DFT results

Within r2SCAN molecular dynamics, one impact of a neutral 15 eV He atom on pristine W(100) (normal incidence, impact parameters 1.46 and 1.59 Å to two top-layer W atoms, slab at 0 K, depth measured from the topmost host atom, positive inward) (remark: one trajectory, not a mean) is found to have a distance between the projectile and the closest atom at time 0.5 fs of 3.49 angstrom, a distance between the projectile and the closest atom at time 2.9 fs of 2.91 angstrom, a distance between the projectile and the closest atom at time 5.4 fs of 2.38 angstrom, a distance between the projectile and the closest atom at time 7.9 fs of 1.91 angstrom, a distance between the projectile and the closest atom at time 10.5 fs of 1.58 angstrom and a distance between the projectile and the closest atom at time 13.6 fs of 1.54 angstrom.
Within r2SCAN molecular dynamics, one impact of a neutral 14 eV Ar atom on graphite(0001) (incident at 45° from the normal, on a line that passes 1.26 Å from C at the top and 0.43 Å from C at the top, slab at 0 K, depths below the host's highest atom, negative above it) (remark: one trajectory, not a mean) is found to have a distance between the projectile and the closest atom at time 46.8 fs of 2.29 angstrom, a distance between the projectile and the closest atom at time 59.1 fs of 2.57 angstrom, a distance between the projectile and the closest atom at time 71.3 fs of 2.85 angstrom, a distance between the projectile and the closest atom at time 83.3 fs of 3.16 angstrom, a distance between the projectile and the closest atom at time 95.3 fs of 3.40 angstrom and a distance between the projectile and the closest atom at time 107.3 fs of 3.61 angstrom.
One impact of a neutral 15 eV Ar atom on bare Si(100), with buckled dimers (p(2×2)) (incident along the normal, on a line that passes 1.79 Å from Si at the top and 0.84 Å from Si 1.4 Å below the top, slab at 0 K, depths below the host's highest atom, negative above it) was studied in r2SCAN molecular dynamics (remark: one trajectory, not a mean), where its distance between the projectile and the closest atom at time 44.7 fs equals 1.97 angstrom, its distance between the projectile and the closest atom at time 53.8 fs equals 2.09 angstrom, its distance between the projectile and the closest atom at time 84.1 fs equals 2.07 angstrom, its distance between the projectile and the closest atom at time 108.1 fs equals 2.58 angstrom, its distance between the projectile and the closest atom at time 126.1 fs equals 2.95 angstrom and its distance between the projectile and the closest atom at time 162.1 fs equals 3.93 angstrom.
One impact of a neutral 6.8 eV Xe atom on bare Pt(111) (incident at 30° from the normal, on a line that passes 1.00 Å from Pt at the top and 1.90 Å from Pt at the top, slab at 0 K, depths below the host's highest atom, negative above it) was studied in r2SCAN molecular dynamics (remark: one trajectory, not a mean), where its distance between the projectile and the closest atom at time 1.3 fs equals 4.44 angstrom, its distance between the projectile and the closest atom at time 24 fs equals 3.86 angstrom, its distance between the projectile and the closest atom at time 44.4 fs equals 3.39 angstrom, its distance between the projectile and the closest atom at time 64.9 fs equals 3.00 angstrom, its distance between the projectile and the closest atom at time 86.4 fs equals 2.43 angstrom and its distance between the projectile and the closest atom at time 107.2 fs equals 2.13 angstrom.
Within r2SCAN molecular dynamics, one impact of a neutral 25 eV Ar atom on chlorinated monoclinic HfO2(-111), with 2.3 terminal Cl and 6.9 bridging Cl per nm² (perpendicular impact on a slab at 0 K, lateral offsets of 0.48 Å from Cl lying 1.1 Å above the uppermost host atom and 1.72 Å from Hf lying 0.6 Å below it, depth positive below that atom) (remark: one trajectory, not a mean) is found to have a distance between the projectile and the closest atom at time 50 fs of 2.54 angstrom, a distance between the projectile and the closest atom at time 92.8 fs of 2.86 angstrom, a distance between the projectile and the closest atom at time 175.4 fs of 2.71 angstrom, a distance between the projectile and the closest atom at time 250.4 fs of 2.86 angstrom, a distance between the projectile and the closest atom at time 303.7 fs of 3.03 angstrom and a distance between the projectile and the closest atom at time 348.7 fs of 3.95 angstrom.